{"formula": "TiNbAlC(10-10) surface", "sg": "P-3m1", "case": "t_film = 8.0 Å", "xc": "PBE", "calculated energy band gap [eV]": 0.0}
{"formula": "TiSnO4", "sg": "I-4m2", "xc": "HSE06", "calculated energy band gap [eV]": 3.9}
{"formula": "SnSi2S6", "sg": "C2", "xc": "MACE-MPA-0 (machine-learned potential)", "average volume per atom [A^3/atom]": 25}
{"formula": "β-Si3N4", "sg": "P63/m", "case": "(0001) surface, 7.3 Å film", "xc": "RPBE", "remark": "doubtful: it includes the strain energy of another functional's geometry", "specific surface energy [J/m^2]": 2.6, "measured": "Si3N4 (phase not stated): mean surface energy 1.8 J/m² (clean powder surface)"}